Formula; Space group; Case; Functional; Remark; Result
HfSiC2; Pmc21, orthorhombic; -; evGW0@r²SCAN; -; calculated bandgap 0.74 eV
Mg15Si; P-6m2, hexagonal; neutral Mg vacancy (site 4 of 5), 48-atom supercell; r2SCAN; -; "mean outward relaxation of the nearest neighbours around the defect -0.055 angstrom; max. displacement of host atoms 0.279 angstrom"
La3Pt2Ge4; C2/m, monoclinic; -; r²SCAN+D3(BJ)-ATM; doubtful: it includes the strain energy of another functional's geometry; heat of formation -1.12 eV per atom
La3Ag2Al4; C2/m, monoclinic; (1 1 0) surface, film thickness 8.5 Å; r2SCAN; -; electron work function 3.25 eV
Ti3MoCo2Ge3; Amm2, orthorhombic; -; SevenNet-0 (machine-learned potential); -; cell volume per atom 14.5 A^3/atom
Ta2Nb2TiC5; R3m, rhombohedral; Hf incorporated on the Nb sublattice (site 2 of 2), sublattice concentration 1/8; r2SCAN; -; D(E) averaged from about 0.4 eV below to about 0.4 eV above EF 0.308 states/eV per atom
Na3ScF6; P21/c; Se substituting for F (site 1 of 3), 1 in 24; r2SCAN; -; "total magnetic moment per cell 1 μB; maximum site-projected spin moment 0.632 μB"
TiWCr2N2; P4mm, tetragonal; (1 1 0) surface, film thickness 8.3 Å; HSE06; doubtful: it includes the strain energy of another functional's geometry; surface energy σ 2.07 J m⁻²